First-principles data

| Compound | Symmetry | Method | DOS(E_F) [per eV per atom] |
|---|---|---|---|
| orthorhombic Al3 La1 Ni1 | Pnma | DFT-r2SCAN | 0.50 |